We ran binary-encounter-Bethe (BEB) theory on Hartree-Fock orbitals with an ωB97M-V threshold on gaseous MgCl(OtBu) (name: (tert-butoxo)chloromagnesium) (remark: this method missed its lab check) and found that its peak total electron-impact ionization cross section is 18.0 Å². When gaseous SiH(NEt2)2 (name: bis(diethylamido)hydridosilicon) is calculated with binary-encounter-Bethe (BEB) theory on Hartree-Fock orbitals with an ωB97M-V threshold (remark: this method missed its lab check), the peak total electron-impact ionization cross section is 29.0 Å². We ran binary-encounter-Bethe (BEB) theory on G0W0 levels//ωB97X-D3(BJ) on gaseous LaBr2(NH2) (name: amidodibromolanthanum) (remark: not checked against measurements) and found that its peak total electron-impact ionization cross section is 17.7 Å² and its electron energy at the peak of the ionization cross section is 62 eV. We ran binary-encounter-Bethe (BEB) theory on G0W0 levels//ωB97X-D3(BJ) on gaseous SiF3Cl (name: chlorotrifluorosilane) (remark: this method missed its lab check) and found that its peak total electron-impact ionization cross section is 8.34 Å².